* monoclinic BO3Sb in C2/c: HSE06 hybrid DFT calculated band-gap energy 4.75 eV
* monoclinic BaS2Sn in P21/c: HSE06 hybrid DFT calculated band-gap energy 2.38 eV [lab value: band gap 2.4 eV (monoclinic)]
* tetragonal FeIrO4 in I41md: HSE06 hybrid DFT calculated band-gap energy 0.53 eV
* cubic O6ScY3 in Ia-3: HSE06 hybrid DFT calculated band-gap energy 5.40 eV
* orthorhombic BiO9Ta3 in Pnma: DD-r2SCANH with spin-orbit coupling calculated band-gap energy 4.44 eV
* orthorhombic CdIn4Sb4Se in Imm2: HSE06+D3 calculated band-gap energy 0.58 eV
* hexagonal BCLi in P63/mmc, start: r²SCAN: GW (G₀W₀@r2SCAN) calculated band-gap energy 1.71 eV
* monoclinic Cu2Se8Tl2Zr3 in C2/m: DD-r2SCANH with spin-orbit coupling calculated band-gap energy 1.08 eV
* trigonal ordered CaHf0.125Ti0.875TeO6 in P312: HSEsol calculated band-gap energy 4.41 eV
* tetragonal HfO3Sr: DD-r2SCANH with spin-orbit coupling calculated band-gap energy 6.75 eV [lab value: HfO3Sr (cubic perovskite, Pm-3m): band gap 6.1 eV]
* orthorhombic LaN2Zr2 in Immm: HSE06 hybrid DFT calculated band-gap energy 0.00 eV
* kusachiite (Bi2CuO4): r2SCAN meta-GGA calculated band-gap energy 1.32 eV [lab value: optical gap 1.76 eV (UV-vis absorption edge)]
* tetragonal InNaSe4Sn in I-4: DD-r2SCANH with spin-orbit coupling calculated band-gap energy 2.90 eV
* tetragonal Ag7AuNb4O24Ta4 in I4mm: HSE06 hybrid DFT calculated band-gap energy 2.81 eV
* orthorhombic P2Sr2Zn in Cmc21: HSEsol calculated band-gap energy 1.47 eV
* orthorhombic Ca23Hf4O32Pt in Cmmm: r2SCAN meta-GGA calculated band-gap energy 1.78 eV